Compound & System & Theory & Remark & Stable charge across the gap of amorphous InGaZnO4 [e] \\
\hline
Sn on Ga's site near the interface of amorphous SiO2 on amorphous InGaZnO4 & 6.3 Å into the amorphous InGaZnO4 from interface 1 & DFT-r2SCAN & one site in one model; shallow levels aren't counted & 1 \\
near-interface W_Ga in an a-Al$_{2}$O$_{3}$/a-InGaZnO$_{4}$ stack & 0.5 Å into the amorphous InGaZnO4 from interface 1 & DFT-HSE06 & one site in one model; shallow levels aren't counted; includes a wider rearrangement of the stack & 3 \\